Calculated properties

Compound & Symmetry & Functional & Remark & Formation energy per atom [eV atom⁻¹] \\
\hline
Br4 Cl2 Rb5 Tl1 & Cm & DFT-HSE06 & - & -1.82 \\
La2 Ni1 Pd1 Sb2 & P-6m2 & DFT-r2SCAN & - & -1.11 \\
Hf4 In1 Mg1 N2 & P-6m2 & DFT-r2SCAN & - & -1.04 \\
Al1 Ba2 & P-62m & DFT-PBEsol & - & -0.05 \\
Po1 Ti1 & P6$_3$/mmc & DFT-HSE06 & doubtful: it includes the strain energy of another functional's geometry & -0.22 \\
Cu1 H2 K1 & I-42d & DFT-HSE06 & - & -0.14 \\
Al1 Ga2 Hf1 Ni1 Ru2 Ti2 & Amm2 & rSCAN & doubtful: it includes the strain energy of another functional's geometry & -0.63 \\
Co3 Cu1 Mg2 O6 & Pm & DFT-r2SCAN & not the ground state & -1.61 \\
As9 Cs1 Mg12 Rb2 & Cmmm & DFT-PBEsol & - & -0.64 \\
ScSn3 & P63/mmc & DFT (LDA) & doubtful: it includes the strain energy of another functional's geometry & -0.32 \\
Cd1 Hg3 Mg2 O6 & P1 & PBEsol+D3(BJ) & - & -1.30 \\
Al1 In1 Pd3 Pt3 & C2/m & SCAN+rVV10 & - & -0.59 \\
As1 Br1 Cd1 Hg1 & Pmma & SG4 & doubtful: it includes the strain energy of another functional's geometry & -0.31 \\
ordered Sb$_2$SSe$_{0.5}$Te$_{1.5}$ & Cm & DFT (LDA) & doubtful: it includes the strain energy of another functional's geometry & -0.18 \\
Y2RhZn6 & P-3m1 & DFT-HSE06 & doubtful: it includes the strain energy of another functional's geometry & -0.44 \\
Bi1 Cu4 Ge2 Hf4 Sb3 Si2 & Fmm2 & DFT-r2SCAN & - & -0.27 \\
Ag1 Ga1 La6 & I4/mmm & DFT-r2SCAN & - & -0.22 \\
Hf2 S4 Se2 V1 & C2/m & r2SCAN+D3(BJ) & - & -1.47 \\
scandium monoxide & R-3m & DFT (LDA) & doubtful: it includes the strain energy of another functional's geometry & -3.22 \\
Ir3 Mn1 & Pm-3m & r2SCAN+rVV10 & doubtful: it includes the strain energy of another functional's geometry & -0.22 \\
N5 Ti2 V2 Zr1 & I4/mmm & PET-OMat-S (machine-learned potential) & - & -1.43 \\
Al5 Ga1 Pd3 Ru3 & Cmm2 & PET-OMAD-S (machine-learned potential) & - & -0.80 \\
Sb4In2Se3S5Cl2 & P1 & PET-OMAD-S (machine-learned potential) & - & -0.47 \\
C1 Nb1 V1 & C2/m & r2SCAN+D3(BJ)-ATM & doubtful: it includes the strain energy of another functional's geometry & -0.51 \\